Simulation summary

Formula & System & Method & Remark & Result \\
\hline
Si–O bond-breaking reaction of the SiO2 model cluster Si(OH)F2-OSi(OH)3 with HF and H3PO4 in water & explicit solvation by 3 extra waters, 1 molar etchant in preassociated form, associative channel & r²SCAN-D4/SMD//B3LYP-D4 & this method missed its lab check; the change with temperature is unreliable & log₁₀(k_TST/s⁻¹) per bond (80 °C, [preassociated etchant] = 1 M) 7.1; log₁₀(k_TST/s⁻¹) per bond (160 °C, [preassociated etchant] = 1 M) 6.0 \\
aqueous-phase acidic hydrolysis of the silicon–nitrogen bond by H3O⁺ in silicon nitride modeled as the Si(NH2)3-NH2 cluster & explicit solvation by 2 further H2O, 1 mol dm⁻³ etchant, by an associative mechanism & PBE0-D3(BJ)/SMD//B3LYP-D4 & this method missed its lab check; the change with temperature is unreliable; ωB97M-V's Si-N barriers are far below those from measured etch rates & log₁₀(k_TST/s⁻¹) per bond (80 °C, [etchant] = 1 M) 7.6; log₁₀(k_TST/s⁻¹) per bond (160 °C, [etchant] = 1 M) 8.9 \\
oxidation of the Si–H bond in the silicon cluster model SiH(SiH3)2–H by aqueous H2O2 & no additional explicit waters, 1 M etchant, concerted oxidation & ωB97M-V/C-PCM//B3LYP-D4 & this method missed its lab check; the change with temperature is unreliable & log₁₀(k_TST/s⁻¹) per bond (80 °C, [etchant] = 1 M) -14.4 \\
cleavage of the Al–N bond by H3PO4 in water for the Al(OH)2(H2O)-NHAl(OH)2(H2O) cluster model of AlN & with 3 extra explicit water molecules and 1 M etchant, route where the new group first attaches to the metal & ωB97M-V/C-PCM//B3LYP-D4 & this method missed its lab check; the change with temperature is unreliable; the metal has fewer neighbors than in many solids, so may react far more easily than its film; the metal may hold too few waters; ωB97M-V's barriers on metals are below measured ones; forms with a further bridge, which can be much lower, were left out & log₁₀(k_TST/s⁻¹) per bond (80 °C, [etchant] = 1 M) 4.0; log₁₀(k_TST/s⁻¹) per bond (160 °C, [etchant] = 1 M) 5.8 \\
rupture of the Si–N linkage upon OH⁻ attack on Si(OH)3–NH2 (a molecular model of silicon nitride) in aqueous media & explicit solvation by 6 further H2O, 1 mol dm⁻³ etchant, by an associative mechanism & r²SCAN-D4/SMD//B3LYP-D4 & this method missed its lab check; the change with temperature is unreliable; ωB97M-V's Si-N barriers are far below those from measured etch rates & log₁₀(k_TST/s⁻¹) per bond (80 °C, [etchant] = 1 M) 6.0 \\
the aqueous cleavage of the Sc-N bond of ScF2(H2O)-NHSc(OH)2(H2O) (a cluster model of ScN) by HCl & 3 further explicit waters, etchant at 1 mol/L, its parts already together, a path on which the metal first binds the new group & r²SCAN-D4/SMD//B3LYP-D4 & this method missed its lab check; the change with temperature is unreliable; the metal has fewer neighbors than in many solids, so may react far more easily than its film; the metal may hold too few waters; ωB97M-V's barriers on metals are below measured ones; forms with a further bridge, which can be much lower, were left out & log₁₀(k_TST/s⁻¹) per bond (80 °C, [preassociated etchant] = 1 M) 5.7 \\
the aqueous cleavage of the Zn-Se bond of Zn(OH)(H2O)2-SeH (a cluster model of ZnSe) by HCl & 3 further explicit waters, etchant at 1 mol/L, its parts already together, a path on which the metal first binds the new group & PBE0-D3(BJ)/SMD//B3LYP-D4 & this method missed its lab check; the change with temperature is unreliable; the metal has fewer neighbors than in many solids, so may react far more easily than its film; the metal may hold too few waters; ωB97M-V's barriers on metals are below measured ones & log₁₀(k_TST/s⁻¹) per bond (80 °C, [preassociated etchant] = 1 M) 4.3 \\
Si-O cleavage by aqueous acetic acid in a Si(OSiH3)2F-OSiH3 cluster representing SiO2 & explicit solvation by 3 further H2O, 1 mol dm⁻³ etchant, by an associative mechanism & r²SCAN-D4/SMD//B3LYP-D4 & this method missed its lab check; the change with temperature is unreliable & log₁₀(k_TST/s⁻¹) per bond (80 °C, [etchant] = 1 M) -0.4 \\
Si-C bond cleavage of SiF3-CH=CH2 by HF2⁻ (aq), a model cluster for low-k dielectric films, pristine or plasma-treated & explicit solvation by 3 further H2O, 1 mol dm⁻³ etchant, by an associative mechanism & PBE0-D3(BJ)/SMD//B3LYP-D4 & this method missed its lab check; the change with temperature is unreliable & log₁₀(k_TST/s⁻¹) per bond (80 °C, [etchant] = 1 M) -0.8 \\
reaction of the HF2⁻ anion with Ti(OH)3–OTi(OH)3 (model compound for TiO2) that cleaves the Ti–O linkage in water & with 3 extra explicit water molecules and 1 M etchant, route where the new group first attaches to the metal & r²SCAN-D4/SMD//B3LYP-D4 & this method missed its lab check; the change with temperature is unreliable; the metal has fewer neighbors than in many solids, so may react far more easily than its film; the metal may hold too few waters; ωB97M-V's barriers on metals are below measured ones; forms with a further bridge, which can be much lower, were left out & log₁₀(k_TST/s⁻¹) per bond (80 °C, [etchant] = 1 M) 7.2 \\
cleavage of the W–O bond by aqueous F⁻ in the WO2(OH)-OWO2OH cluster model of WO3 & with 2 extra explicit water molecules and 1 M etchant, route where the new group first attaches to the metal & PBE0-D3(BJ)/SMD//B3LYP-D4 & this method missed its lab check; the change with temperature is unreliable; the metal has fewer neighbors than in many solids, so may react far more easily than its film; the metal may hold too few waters; ωB97M-V's barriers on metals are below measured ones; forms with a further bridge, which can be much lower, were left out & log₁₀(k_TST/s⁻¹) per bond (80 °C, [etchant] = 1 M) 7.8 \\
acidic Ta–O hydrolysis (cluster: TaO(OH)2-OTaO(OH)2, model for: Ta2O5, etchant: aq. H3O⁺) & 6 additional explicit water molecules, 1 M etchant, hydrolysis & ωB97M-V/C-PCM//B3LYP-D4 & this method missed its lab check; the change with temperature is unreliable; the metal has fewer neighbors than in many solids, so may react far more easily than its film; the metal may hold too few waters; ωB97M-V's barriers on metals are below measured ones; forms with a further bridge, which can be much lower, were left out & log₁₀(k_TST/s⁻¹) per bond (80 °C, [etchant] = 1 M) 0.1; log₁₀(k_TST/s⁻¹) per bond (160 °C, [etchant] = 1 M) 2.5 \\
the aqueous cleavage of the Si-Br bond of SiH3-Br by HF2⁻ & 3 further explicit waters, etchant at 1 mol/L, associative path & r²SCAN-D4/SMD//B3LYP-D4 & this method missed its lab check; the change with temperature is unreliable; rough, as its top isn't a saddle & log₁₀(k_TST/s⁻¹) per bond (80 °C, [etchant] = 1 M) 8.2 \\
oxidation of the Si-Si bond of cluster-model SiGe, Si(OH)3-Si(SiH3)2GeH3, by the HO2⁻ ion in water & with 3 extra water molecules treated explicitly, 1 mol L⁻¹ etchant, oxidation via a multistep mechanism & PBE0-D3(BJ)/SMD//B3LYP-D4 & this method missed its lab check; the change with temperature is unreliable & log₁₀(k_TST/s⁻¹) per bond (80 °C, [etchant] = 1 M) 6.1 \\
the aqueous cleavage of the Y-O bond of YF2(H2O)-OY(OH)2(H2O) (a cluster model of Y2O3) by HF2⁻ & 3 further explicit waters, etchant at 1 mol/L, a path on which the metal first binds the new group & r²SCAN-D4/SMD//B3LYP-D4 & this method missed its lab check; the change with temperature is unreliable; another path, with a much lower barrier, may be taken instead; the metal has fewer neighbors than in many solids, so may react far more easily than its film; the metal may hold too few waters; ωB97M-V's barriers on metals are below measured ones; forms with a further bridge, which can be much lower, were left out & log₁₀(k_TST/s⁻¹) per bond (80 °C, [etchant] = 1 M) 8.8 \\
the aqueous cleavage of the Si-C bond of Si(OSiH3)2(OH)-CH3 (a cluster model of a low-k organosilicate) by F⁻ with NH4⁺ & 3 further explicit waters, etchant at 1 mol/L, its parts already together, direct path with no adduct & ωB97M-V/C-PCM//B3LYP-D4 & this method missed its lab check; the change with temperature is unreliable & log₁₀(k_TST/s⁻¹) per bond (80 °C, [preassociated etchant] = 1 M) -15.5 \\
cleavage of the Ti–O bond by H3PO4 in water for the Ti(OH)F2-OTi(OH)3 cluster model of TiO2 & with 3 extra explicit water molecules and 1 M etchant, route where the new group first attaches to the metal & r²SCAN-D4/SMD//B3LYP-D4 & this method missed its lab check; the change with temperature is unreliable; the metal has fewer neighbors than in many solids, so may react far more easily than its film; the metal may hold too few waters; ωB97M-V's barriers on metals are below measured ones; forms with a further bridge, which can be much lower, were left out & log₁₀(k_TST/s⁻¹) per bond (80 °C, [etchant] = 1 M) 4.6; log₁₀(k_TST/s⁻¹) per bond (160 °C, [etchant] = 1 M) 6.1 \\
Si-O bond breaking by F⁻ in the water-solvated Si(CH3)2(OH)-OSi(OH)3 cluster model of a low-dielectric-constant organosilicate & explicit solvation by 3 further H2O, 1 mol dm⁻³ etchant, by an associative mechanism & ωB97M-V/C-PCM//B3LYP-D4 & this method missed its lab check; the change with temperature is unreliable & log₁₀(k_TST/s⁻¹) per bond (80 °C, [etchant] = 1 M) 1.0 \\
NH4⁺-assisted cleavage by F⁻ of the Si–O bond in a Si(OSiH3)2(OH)-OH cluster representing SiO2 in water & explicit solvation by 3 extra waters, 1 molar etchant in preassociated form, associative channel & r²SCAN-D4/SMD//B3LYP-D4 & this method missed its lab check; the change with temperature is unreliable & log₁₀(k_TST/s⁻¹) per bond (80 °C, [preassociated etchant] = 1 M) 3.1 \\
anionic HF2⁻ cleavage of the Si–O bond in Si(CH3)2–O of the cyclic organosilicate low-k model Si(CH3)2O(SiH2O)3, aqueous & explicit solvation by 3 further H2O, 1 mol dm⁻³ etchant, by an associative mechanism & PBE0-D3(BJ)/SMD//B3LYP-D4 & this method missed its lab check; the change with temperature is unreliable & log₁₀(k_TST/s⁻¹) per bond (80 °C, [etchant] = 1 M) -0.5 \\
the aqueous cleavage of the Mo-O bond of MoO2(OH)-OMoO2OH (a cluster model of MoO3) by H3PO4 & 2 further explicit waters, etchant at 1 mol/L, a path on which the metal first binds the new group & ωB97M-V/C-PCM//B3LYP-D4 & this method missed its lab check; the change with temperature is unreliable; a lower path may exist; the metal has fewer neighbors than in many solids, so may react far more easily than its film; the metal may hold too few waters; ωB97M-V's barriers on metals are below measured ones; forms with a further bridge, which can be much lower, were left out & log₁₀(k_TST/s⁻¹) per bond (80 °C, [etchant] = 1 M) 4.7; log₁₀(k_TST/s⁻¹) per bond (160 °C, [etchant] = 1 M) 6.4 \\
the aqueous oxidation of the Si-Ge bond of Si(GeH3)(OH)2-GeH3 (a cluster model of SiGe) by HO2⁻ & 6 further explicit waters, etchant at 1 mol/L, multistep oxidation & PBE0-D3(BJ)/SMD//B3LYP-D4 & this method missed its lab check; the change with temperature is unreliable; ωB97M-V's barriers for Ge and SiGe are far above those from measured etch rates & log₁₀(k_TST/s⁻¹) per bond (80 °C, [etchant] = 1 M) 5.8 \\
cleavage of the Si–O bond in the cluster model Si(NH2)(OH)2–OSiH3 of silicon oxynitride by OH⁻ and N(CH3)4⁺ in water & explicit solvation by 3 extra waters, 1 molar etchant in preassociated form, associative channel & LC-ωPBE-D3(BJ)/SMD//B3LYP-D4 & this method missed its lab check; the change with temperature is unreliable & log₁₀(k_TST/s⁻¹) per bond (80 °C, [preassociated etchant] = 1 M) 4.8 \\
Ge–Si bond oxidation by aqueous H2O2/HCl in the GeH(OH)2-SiH3 cluster model of SiGe & stepwise oxidation mechanism, with 3 additional explicit waters, etchant as a preformed complex at 1 M & LC-ωPBE-D3(BJ)/SMD//B3LYP-D4 & this method missed its lab check; the change with temperature is unreliable; ωB97M-V's barriers for Ge and SiGe are far above those from measured etch rates & log₁₀(k_TST/s⁻¹) per bond (80 °C, [preassociated etchant] = 1 M) -3.0 \\